Calculated properties

SiGe (F-43m) with 6.25% of the Si atoms replaced by V (1.5×10²¹ cm⁻³), ordered alloy, periodic dopants in charge state q = 0, undoped lattice parameters from r2SCAN, w/o SOC | HSE06 on r2SCAN geometries (remark: not checked against measurements; its carriers are neither clearly free nor bound; the valence band edge is ill-defined) | mean energy of the minority-spin V d level in the conduction band (above the valence band edge) 2.27 eV | bottom of the minority-spin V d level in the conduction band (above the valence band edge) 1.89 eV | top of the minority-spin V d level in the conduction band (above the valence band edge) 2.51 eV | filling of the minority-spin V d level in the conduction band 0.0 % | share on V of the minority-spin V d level in the conduction band 35 %
amorphous Ga-Zn oxide (Ga:Zn = 5:1), O atom (bonded to 3 Ga; 2.71 Å from the defect) at an O vacancy with one H 2.1 Å away (charge -1; as H on metal; the missing O was bonded to 3 Ga; the metals nearest to the vacant site are Ga at 1.5 Å, Ga at 1.6 Å, Ga at 2.1 Å, Ga at 3.2 Å and Zn at 3.3 Å) | DFT-r2SCAN (remark: not checked against measurements; a learned potential made the glass; metals trap two of the electrons; without the cell's charged background, about 0.2 eV higher per unit of positive charge; with the core hole its sign may differ) | initial-state O 1s binding-energy shift (relative to its element's mean in the defect-free film) 0.08 eV | initial-state O 1s binding-energy shift (relative to the same atom without the defect) -0.19 eV
substitutional S on the site of a threefold N with two Al and one Ga neighbours, near the SiO₂/polar Al₀.₂₅Ga₀.₇₅N interface, 1.0 Å inside Al₀.₂₅Ga₀.₇₅N from interface 2, SiO₂/Al₀.₂₅Ga₀.₇₅N on the (0001̄) N face | HISS (remark: one site in one model; the defect moves or rebonds away from this site; the same calculation in HSE06 missed its lab check) | transition level above valence band of Al0.25Ga0.75N (+2/+1) 0.23 eV
RuSi (Pm-3m), Cu migration by the vacancy mechanism, on Si's site, paired with a vacancy of Si | DFT-r2SCAN (remark: this method missed its lab check; may not be converged with the cell's size) | activation energy of diffusion at a fixed vacancy concentration 2.57 eV
Si2N2O (Cmc21), interstitial Pd, in the lowest form on its migration path | DFT-PBEsol (remark: a rival form or path lies close; the supercell may bias an open shell's anisotropy; not checked against measurements) | lowest principal value of the elastic dipole (positive if it expands the crystal) (charge +1, Fermi level at the valence band top) -4.6 eV | middle principal value of the elastic dipole (positive if it expands the crystal) (charge +1, Fermi level at the valence band top) -0.9 eV | highest principal value of the elastic dipole (positive if it expands the crystal) (charge +1, Fermi level at the valence band top) 1.3 eV
reaction Ru(C6H6)(chd)* → Ru(chd)* + C6H6* on Ru(10-15) precovered with 5.9 CO per nm², 1.69 nm² cell, chd: 1,3-cyclohexadiene | r2SCAN+rVV10//rev-vdW-DF2 (remark: the same calculation in rev-vdW-DF2 missed its lab check on clean surfaces' barriers; an adsorbate's ring lies on the surface, and has nearly left its metal; the barrier may be too high, as the path starts above the reactants' lowest state) | activation barrier from the adsorbed reactant 0.66 eV
GaAlAs₂ (P-4m2) doped with carbon to 3.4×10²⁰ cm⁻³ (3.12% of the aluminum sites), ordered alloy, periodic dopants in charge state q = 0, undoped lattice parameters from r2SCAN, w/o SOC | LAK on r2SCAN geometries (remark: not checked against measurements) | share of the conduction band edge on C 1.5 % | spin splitting of the conduction band edge (minority minus majority) 0.019 eV
gaseous Ru(C2H4)(CO)3, name: tricarbonyl(ethylene)ruthenium | G0W0@ωB97X-D3(BJ)//ωB97X-D3(BJ) (remark: not checked against measurements) | binding energy of occupied level 1 (counted from the highest, with levels of like energy grouped) 8.0 eV | binding energy of occupied level 2 (counted from the highest, with levels of like energy grouped) 8.6 eV | binding energy of occupied level 3 (counted from the highest, with levels of like energy grouped) 9.1 eV | binding energy of occupied level 4 (counted from the highest, with levels of like energy grouped) 10.2 eV | binding energy of occupied level 5 (counted from the highest, with levels of like energy grouped) 11.3 eV | binding energy of occupied level 6 (counted from the highest, with levels of like energy grouped) 13.4 eV
gas-phase dissociative ionization e⁻ + FeCp(OH) → FeCp + OH⁺ + 2 e⁻ | CCSD(T)//ωB97X-D3(BJ) (remark: not checked against measurements; a ground state's spin is unsure) | thermochemical threshold energy at 0 K 17.50 eV
InGaZnO4 (R3m) with B on 11.1% of the Zn sites (1.4×10²¹ cm⁻³), crystal with Ga and Zn in separate layers, periodic array of neutral dopants, at the undoped r2SCAN lattice, site symmetry m, no spin-orbit coupling | DFT-r2SCAN (remark: not checked against measurements; another form is close in energy, and other methods may prefer it) | Fermi level above the conduction band edge (undoped host with as many electrons in rigid bands) 1.338 eV | density of states at the Fermi level (undoped host with as many electrons in rigid bands) 2.1e+21 per eV per cm³
amorphous In-Zn-O with In:Zn = 1:2, O atom (bonded to 2 In and 2 Zn; 3.61 Å from the defect) at an O vacancy holding two H (charge +2; as one H on metal and a hydroxyl; the missing O was bonded to 2 In and 2 Zn; nearest metals In at 2.1 Å, Zn at 2.1 Å, Zn at 2.4 Å, In at 2.8 Å and Zn at 3.0 Å) | DFT-r2SCAN (remark: not checked against measurements; a learned potential made the glass; without the cell's charged background, about 0.2 eV higher per unit of positive charge; with the core hole its sign may differ) | initial-state O 1s binding-energy shift (relative to its element's mean in the defect-free film) -0.07 eV | initial-state O 1s binding-energy shift (relative to the same atom without the defect) 0.29 eV
amorphous phase of InGaZnO₄ (3 K/ps quench), nearest metal to an H on metal at interstitial H (charge -1) | HSE06 ΔSCF on r2SCAN geometries (remark: not checked against measurements; a learned potential made the glass; most sites include a lasting rearrangement of the glass; most sites probably have a lower form) | scatter (1σ) of the core-level In 3d binding-energy shift (over 8 sites where that is In) 0.32 eV
interstitially incorporated Sb in amorphous La₂O₃, in charge state -1, EF = (E_VBM + E_CBM)/2, averaged over the most favourable site per cell | DD-PBE0 on r2SCAN geometries (remark: not checked against measurements; a learned potential made the glass; the glass settled further in some cells; this method may prefer other sites) | solution energy (against a free Sb atom) -1.19 eV
homogeneous gas-phase protolytic reaction between SiH₂I₂ and CH₃CH₂OH producing SiH₂IOCH₂CH₃ and HI | CCSD(T)//ωB97X-D3(BJ) | reaction enthalpy at 298 K -30.8 kJ/mol
Si₂CN₄ (Aea2), point defect Cd_C | DFT-HSE06 (remark: a charge may not be stable; the carriers may be the host's own; the host's gap may be too narrow) | transition level above valence band (+4/+3) 0.26 eV | transition level below conduction band (+4/+3) 5.52 eV
N vacancy decorated with 2 H atoms in the interfacial region of Si₃N₄ on the polar faces of Al₀.₂₅Ga₀.₇₅N, 1.2 Å into amorphous Si₃N₄ from interface 1 (metal-polar Al₀.₂₅Ga₀.₇₅N(0001)/Si₃N₄) | DFT-r2SCAN (remark: one site in one model; the same calculation in HSE06 missed its lab check) | transition level above valence band of Al0.25Ga0.75N (+1/-1) 2.89 eV
amorphous In-Ga-O with In:Ga = 1:1, Ga atom (bonded to 4 O; 3.81 Å from the defect) at an O vacancy (charge +2; the missing O was bonded to 3 Ga; nearest metals Ga at 2.0 Å, Ga at 2.2 Å, Ga at 2.3 Å, Ga at 3.2 Å and In at 3.5 Å) | DFT-r2SCAN (remark: not checked against measurements; a learned potential made the glass; without the cell's charged background, about 0.2 eV higher per unit of positive charge; with the core hole its sign may differ) | initial-state Ga 1s binding-energy shift (relative to its element's mean in the defect-free film) 0.33 eV | initial-state Ga 1s binding-energy shift (relative to the same atom without the defect) 0.01 eV
a Si dangling bond (backed by three N) with added NH2 near the interface of Si3N4 on the polar faces of GaN, 5.1 Å into the amorphous Si3N4 from interface 2, the N face, (000-1), of GaN against Si3N4 | DFT-r2SCAN (remark: one site in one model; this method missed its lab check) | N-H bond length (charge state 0) 1.005 Å | harmonic N-H stretch wavenumber (charge state 0) 3624 cm-1 | anharmonic N-H stretch wavenumber (charge state 0) 3478 cm-1 | harmonic N-D stretch wavenumber (charge state 0) 2648 cm-1 | anharmonic N-D stretch wavenumber (charge state 0) 2570 cm-1
fluorinated wurtzite ZnO(10-10), with 11.9 F per nm², surface Zn atom (bonded to 3 F and O, and to Cl of the adsorbate; 1.3 Å below the adsorbate-free surface's top heavy atom) beside reacted AlMe2Cl (split into C2H6Al (on F, O and Zn) and Cl (on Zn)), coverage 0.75 per nm² | r2SCAN on r2SCAN+rVV10 geometries (remark: the surface is metastable, as it has a lower form; other products may be lower) | Bader charge of Zn (ground state) 1.39 e | Bader charge of Zn (with the core hole, counting its charge) 1.98 e
gaseous dmap, name: 1-dimethylamino-2-propoxyl radical | binary-encounter-Bethe (BEB) theory on G0W0 levels//ωB97X-D3(BJ) (remark: this method missed its lab check) | peak total electron-impact ionization cross section 18.5 Å²
amorphous phase of In-Ga-Zn-O with 1:1:2 cation stoichiometry, O atom (of a hydroxyl; neighbours Zn at 1.99 Å (which has 4 O), In at 2.27 Å (6 O), In at 2.36 Å (6 O); H at 0.967 Å; 0.97 Å from the defect) at interstitial H (charge +1; as a hydroxyl; nearest metals Zn at 2.4 Å, In at 2.6 Å, In at 2.7 Å, Zn at 2.9 Å and Zn at 3.0 Å) | LAK with a full core hole on r2SCAN geometries (remark: such values missed their lab check; a learned potential made the glass) | shift of the onset of the O K-edge absorption (relative to the same atom without the defect) 2.03 eV | shift of the centroid of the O K-edge absorption (relative to the same atom without the defect) 0.66 eV
InSb (F-43m) with Sn replacing 6.25% of the In atoms (9.0×10²⁰ cm⁻³), non-SOC calculation, ordered array of charge-neutral dopants, undoped r2SCAN+rVV10 cell parameters | LAK on r2SCAN geometries (remark: not checked against measurements) | number of free electrons per dopant 1
short-circuited ZrN(111)/Zn₀.₆₇Mg₀.₃₃O(0001)/ZrN(111) capacitor with a wurtzite film and N-terminated electrodes, single-domain film of 8 cation layers, zigzag-chain ordering of the minority cation, abrupt interfaces, rocksalt ZrN coherently strained to the film | LDA on r2SCAN+rVV10 geometries (remark: the same calculation in r2SCAN+rVV10 missed its lab check; an electrode reconstructed; a band edge is near the Fermi level in r2SCAN+rVV10, so carriers may spill into the film; includes any change in the interface's bonding) | change in the electron barrier on polarization switching (pointing away from the electrode minus toward it) 0.57 eV
4H-SiC (P6₃mc), point defect Ru_Si, 4H host, spin-1/2 defect on the hexagonal silicon lattice site, net charge +1 | DFT-r2SCAN (remark: rough, as its electronic state depends on the k-points; sensitive to a small gap between the defect's levels) | stretching force constant between Ru and C (the 3 nearest C) 11.6 eV/Å² | stretching force constant between Ru and C (the 4th nearest C) 11.7 eV/Å²